Calculated properties

## rutile SnO₂(110) fluorinated to a coverage of 9.3 F atoms/nm², reaction Sn* + 4 F* + CH4(g) → Sn vacancy + SnF3(CH3)(g) + HF(g) at a top Sn atom (originally bonded to 5 O and 1 F), 1.29 nm² cell
HSE06-D3(BJ)//r²SCAN+rVV10 results
remark: r2SCAN+rVV10 missed its lab check on which materials etch; sensitive to the slab's thickness
overall reaction energy per atom removed: 5.89 eV

## amorphous AlF₃, reaction Al* + 3 F* + 3 SiH4(g) → Al vacancy + AlH3(g) + 3 SiH3F(g) at a top Al atom (originally bonded to 5 F), 1.39 nm² cell
r²SCAN+rVV10 results
remark: this method missed its lab check on which materials etch; one site of one small amorphous model
overall reaction energy per atom removed: 6.26 eV

## Al₂O₃ bulk phase (R-3c), etch reaction 1/2 Al2O3(s) + 3 HCl(g) + 2 CO(g) → AlCl3(CO)2(g) + 1.5 H2O(g)
rev-vdW-DF2//r²SCAN+rVV10 results
remark: only r2SCAN+rVV10 has a lab check's verdict; the last uptake includes an O atom's return to its site
overall reaction energy per atom removed: 0.51 eV

## HfF₄(100) carrying one additional HfF₄ formula unit, reaction Hf* + 4 F* + 4 Hhfac(g) → Hf(hfac)4(g) + 4 HF(g) at the added Hf atom (originally bonded to 6 F), 1.52 nm² cell
ωB97M-V//r²SCAN+rVV10 results
remark: r2SCAN+rVV10 missed its lab check on which materials etch
overall reaction energy per atom removed: 1.19 eV

## fluorinated β-Ga2O3(010), with 11.6 F per nm², reaction Ga* + 3 F* + HCl(g) → Ga vacancy + GaF2Cl(g) + HF(g) at a top Ga atom (originally bonded to 3 F and 2 O), 1.37 nm² cell
rev-vdW-DF2//r²SCAN+rVV10 results
remark: r2SCAN+rVV10 missed its lab check on which materials etch; the surface is metastable, as it has a lower form
overall reaction energy per atom removed: 3.58 eV

## InF₃ surface with (011̄2) orientation, reaction In* + 3 F* + 2 SiI4(g) → In vacancy + InFI2(g) + 2 SiFI3(g) at a top In atom (originally bonded to 6 F), 1.17 nm² cell
RPBE//r²SCAN+rVV10 results
remark: r2SCAN+rVV10 missed its lab check on which materials etch
overall reaction energy per atom removed: 0.50 eV

## NiCl₂ bulk phase (R-3m), etch reaction NiCl2(s) + 2 Htfac(g) → Ni(tfac)2(g) + 2 HCl(g) (tfac = trifluoroacetylacetonate)
RPBE//r²SCAN+rVV10 results
remark: only r2SCAN+rVV10 has a lab check's verdict; another spin state is close in energy
overall reaction energy per atom removed: 0.55 eV

## YF₃ bulk phase (Pnma), etch reaction YF3(s) + CH3OH(g) → YF2(OCH3)(g) + HF(g)
ωB97M-V//r²SCAN+rVV10 results
remark: only r2SCAN+rVV10 has a lab check's verdict
overall reaction energy per atom removed: 5.36 eV